Computed values

compound & system & theory & remark & BDE(0 K) [eV] \\
\hline
cleavage of the BH$_3$–NH$_3$ bond in gas-phase BH$_3$(NH$_3$) & - & B2GP-PLYP-D3(BJ)//ωB97X-D3(BJ) & not checked against measurements & 1.09 \\
the gas-phase dissociation Cu(dmap)2 → Cu(dmap) + dmap & dmap: 1-dimethylamino-2-propoxo & r²SCAN-D4//ωB97X-D3(BJ) & not checked against measurements & 3.80 \\
gas-phase dissociation GeCl4(PMe3) → GeCl3(PMe3) + Cl & - & B2GP-PLYP-D3(BJ)//ωB97X-D3(BJ) & not checked against measurements & 3.21 \\
cleavage of the La(SH)–SH bond in gas-phase La(SH)$_2$ & - & B2GP-PLYP-D3(BJ)//ωB97X-D3(BJ) & not checked against measurements & 3.85 \\